Compound; Space group; System; experiment; Theory; Remark; Ionization energy [eV]
rhombohedral ZnSnSe2; #160; 2D slab, 1 ML; -; DFT-LDA; doubtful; 6.41
hexagonal CaLiP(10-10) surface; #189; thickness t = 18.0 Å; -; GGA-PBEsol; -; 2.88
trigonal PbSbAsO6(11-20) surface; #149; thickness t = 10.3 Å; -; DFT-LDA; -; 7.43
β-AlGaO3(100) surface; -; thickness t = 17.5 Å; -; GGA-PBEsol; -; 6.84
monoclinic Zr2Hf2S5Se3; #8; 2D slab, 1 ML; -; DFT-LDA; -; 6.02
Pb3SSe2; Immm; (100) surface, 8.5 Å film; -; HSE06 hybrid DFT; -; 4.96
monoclinic SnSi2N4(010) surface; #11; thickness t = 7.6 Å; -; PBEsol+D3(BJ); -; 5.50
rhombohedral ordered GaTe0.5Se0.5; #160; 2D slab, 3 monolayers; -; HSE06@PBE; doubtful; 5.67
SiO2 (silica); -; (001) slab, with a thickness of about 9 Å; -; RPBE+D3; -; 7.83
tetragonal SnF2 (stannous fluoride); #92; (001)-oriented surface, thickness t = 6.3 Å; -; DFT-LDA; -; 5.57
GaAl3In2Se4S2; -; 2D slab; -; PBE+D3(BJ); doubtful; 5.82
orthorhombic ordered NbAs0.5P0.5(010) surface; #44; thickness t = 3.4 Å; -; GGA-PBE; -; 4.90
ScAlN2; Pna21; (010) surface, 13.7 Å film; -; r2SCAN+rVV10; -; 4.79
zincblende mercury telluride(110) surface; -; thickness t = 9.2 Å; HgTe (F-43m): ionisation energy = 5.5 eV (photoelectric threshold); PW91; -; 4.83
monoclinic ordered Hf0.5Zr0.5S2; #12; 2D slab, 1 ML; -; optB88-vdW; -; 6.59
cubic indium phosphide(110) surface; #216; thickness t = 16.6 Å; ionisation energy = 5.68 eV (single crystal, (110) face, photoelectric threshold); HSE06@PBE; -; 5.57
Ge2Al2Se5; P-3m1; sheet, 2 layers; -; r2SCAN meta-GGA; -; 5.34
hübnerite (manganese tungstate); -; (001)-oriented surface, thickness t = 7.5 Å; -; r2SCAN meta-GGA; -; 5.59
HfWO4; P21/c; (001) surface, 7.7 Å film; -; DFT-LDA; -; 4.37
trigonal MgI2O6; #143; 2D slab, 1 ML; -; PBE+D3(BJ); doubtful; 8.78
ferroelectric orthorhombic hafnium oxide(100) surface; -; thickness t = 7.8 Å; -; HSE06@PBE; -; 8.45
Sn2S3Se; C2/m; sheet, 2 layers; -; PBEsol+D3(BJ); -; 6.28
4H-germanium(0001) surface; #194; hydrogen-terminated film, 20.0 Å thick; -; r2SCAN meta-GGA; -; 4.36
wurtzite magnesium oxide(10-10) surface; -; thickness t = 17.2 Å; MgO (Fm-3m): ionisation energy = 6.7 eV (MIES); r2SCAN meta-GGA; -; 5.67